{"formula": "Zn2SnSiN4", "sg": "I-4", "case": "+2% biaxial strain in the (001) plane, other dimensions held", "xc": "DD-RSH-CAM", "computed band gap [eV]": 3.0}
{"formula": "hexagonal Sr2PdGa3", "sg": "No. 187", "xc": "DFT-r2SCAN", "formation energy [eV atom⁻¹]": -0.6}
{"formula": "tetragonal Au2MnGeS4", "sg": "No. 82", "xc": "DFT-PBEsol", "remark": "doubtful: the gap is so narrow that the bands may be inverted", "reciprocal of the direction-averaged inverse hole effective mass [m0]": 0.251}
{"formula": "VGe2", "sg": "P6222", "case": "on the lattice of TiGe2", "xc": "PBEsol+DMFT", "highest long-lived on-site d-electron moment in the paramagnetic (PM) phase [Bohr magnetons]": 0.426, "maximum instantaneous local moment of a d shell [Bohr magnetons]": 1.983, "ratio of the quasiparticle effective mass to the band mass": 1.395}
{"formula": "monoclinic InAl6Sb3As4", "sg": "No. 12", "case": "under 4 GPa", "xc": "DFT-PBEsol", "remark": "without LO-TO splitting", "highest phonon wavenumber at q = 0 (without LO–TO splitting) [cm^-1]": 295}
{"formula": "hexagonal Y2Ni2Te", "sg": "No. 187", "xc": "PET-OMat-S (machine-learned potential)", "polycrystalline shear modulus in the Voigt-Reuss-Hill approximation [GPa]": 24.84, "Young's modulus E in the Hill approximation [GPa]": 67.21, "elastic constant C11 [GPa]": 103.5, "elastic constant C12 [GPa]": 71.97, "elastic constant C13 [GPa]": 53.62, "elastic constant C33 [GPa]": 120.1}
{"formula": "InGa3As2Sb2", "sg": "R3m", "case": "-3% biaxial strain in the (11-20) plane", "xc": "DFT-PBEsol", "elastic strain energy [meV atom⁻¹]": 17.63, "avg. in-plane stress (+ = tension) [GPa]": -3.445}
{"formula": "monoclinic In2Ga3As4Sb", "sg": "No. 8", "xc": "MACE-MPA-0 (machine-learned potential)", "remark": "without LO-TO splitting", "highest phonon wavenumber at q = 0 (without LO–TO splitting) [cm^-1]": 234}
{"formula": "tetragonal CaMgAg4Se8", "sg": "No. 82", "xc": "DFT-HSE06", "Debye temperature ΘD from the average sound velocity [K]": 169.8}
{"formula": "tetragonal TaNbNi2", "sg": "No. 123", "xc": "DFT-PBEsol", "formation energy [eV atom⁻¹]": -0.2}
{"formula": "ZnTe", "sg": "P6422", "xc": "SevenNet-0+D3(BJ) (machine-learned potential)", "frequency of the lowest Γ-point optical mode (negative values denote imaginary frequencies) [cm^-1]": 32.19}
{"formula": "monoclinic Ga2SbSe", "sg": "No. 12", "xc": "DFT-r2SCAN", "DOS near EF (about ±0.4 eV) [states/eV per atom]": 0.345}
{"formula": "monoclinic Pb4Cd2S3Se3", "sg": "No. 12", "xc": "GLLB-SC", "remark": "doubtful", "effective mass of electrons [m0]": 0.20}
{"formula": "SrAg4Sb2", "sg": "R-3m", "case": "+1% uniaxial strain along [11-20]", "xc": "DFT-HSE06", "computed band gap [eV]": 0.0}
{"formula": "BaYPd2Ga2", "sg": "P-3m1", "xc": "PET-MAD-S 1.6 (machine-learned potential)", "V/N [Å^3/atom]": 23}
{"formula": "tetragonal Ta2Nb5", "sg": "No. 139", "xc": "PET-OMAD-S (machine-learned potential)", "polycrystalline shear modulus in the Voigt-Reuss-Hill approximation [GPa]": 21.90, "Young's modulus E in the Hill approximation [GPa]": 62.74, "elastic constant C11 [GPa]": 195.2, "elastic constant C12 [GPa]": 134.2, "elastic constant C13 [GPa]": 135.0, "elastic constant C33 [GPa]": 197.4}